Experiment gives GeS (orthorhombic distorted rocksalt, Pnma) at ambient pressure a band gap of 1.7 eV. At the r²SCAN level, rock salt germanium monosulfide (Fm-3m) (pressure: 2.5 GPa) shows a computed band gap of 0.0 eV.